First-principles data

Hf2MnAl3 (R-3m, No. 166) | r2SCAN, from the Fermi surface | mean plasma frequency: 2.24 eV
FeB-type YPt (Pnma), (102) surface | r2SCAN meta-GGA | surface energy: 1.3 J/m2
Sr5O2(AsO3)(AsO4) (P1, No. 1), (111) facet | r2SCAN meta-GGA (remark: perhaps lowered by a distortion) | surface energy: 0.8 J/m2
Ti3Si2 (P63mc, No. 186), N_{i} defect | r2SCAN meta-GGA | binding energy of one added N atom: 3.82 eV | volume that one added N atom takes up: -2.2 Å³ | change of the cell's net moment with one N atom added: 0.02 μB
Ba4Ti8As8O3 (P4/mmm, No. 123) | r2SCAN meta-GGA | density: 5.44 g/cm³ | energy above competing phases: 39 meV/atom | cohesive energy: 4.99 eV/atom | states at Fermi level: 0.25 per eV per atom
B2SeS (R3m) | r2SCAN+rVV10 | shear modulus: 44 GPa | Young's modulus: 104 GPa
Hg2Al2Te5 (C2, No. 5) | r2SCAN+rVV10 | shear modulus: 16 GPa | Young's modulus: 41 GPa
ScTi2Ru4Bi (I4/mmm, No. 139) | DFT (PBEsol) | energy of formation: -0.4 eV/atom
AlTi3O8 (C2/m, No. 12) | r2SCAN+U | volume: 11 Å³/atom
Ti7WCu8P12 (100) surface (Pm, No. 6) | r2SCAN meta-GGA | surface energy: 1.0 J/m2
SrRh (Pm-3m, No. 221) | r2SCAN meta-GGA | density: 6.89 g/cm³ | energy above competing phases: 238 meV/atom | cohesive energy: 3.61 eV/atom | states at Fermi level: 0.64 per eV per atom
Li2Sr2Mg2SiTe3 (Pm, No. 6), V_{Te}⁰ defect, Te-rich chemical potentials | r2SCAN meta-GGA | defect formation energy: 4.1 eV
MAX-phase Ti2GaN | r2SCAN meta-GGA | volume: 13 Å³/atom
InGaAl2Sb4 (102) surface (I-42m, No. 121) | r2SCAN+rVV10 | ionization energy: 4.9 eV
LiReO4 (lithium rhenate(VII)) (Cmcm, No. 63) | r2SCAN meta-GGA | mean surface energy of the equilibrium shape: 0.21 J/m² | share of the equilibrium shape on its main form of face: 41 % | flatness of the equilibrium shape: 1.5 | elongation of the equilibrium shape: 1.16 | sphericity of the equilibrium shape: 0.89 | formation energy of a 5 nm particle: -1.962 eV per atom
Cs2Zr7Ta2C6Bi4 (R-3, No. 148) | r2SCAN meta-GGA | shear modulus: 28 GPa | Young's modulus: 70 GPa